DFT results

We ran r2SCAN+rVV10 on a 5-atom Pd cluster on TiN(111), with a full layer of F in the places of the next N (lowest heaped or upright form) (remark: an idealized termination) and found that its min. d(Pd–Pd), intracluster is 2.52 Å, its d$_{min}$ to surface F is 2.60 Å, its q$_B$(cluster) is 0.36 e, its m$_s$ of the cluster (Hirshfeld, net) is 2.2 Bohr magnetons and its cluster/support interaction energy with the isolated cluster kept at its adsorbed geometry (positive for attraction) is 1.04 eV.
When a 4-atom Pd cluster on a free monolayer of MoS2, with one top S in 16 missing (lowest flat-lying form) is calculated with r2SCAN+rVV10 (remark: the flat form isn't level), the min. d(Pd–Pd), intracluster is 2.67 Å, the d$_{min}$ to surface S is 2.21 Å, the q$_B$(cluster) is 0.11 e, the m$_s$ of the cluster (Hirshfeld, net) is 0.0 Bohr magnetons and the cluster/support interaction energy with the isolated cluster kept at its adsorbed geometry (positive for attraction) is 7.38 eV.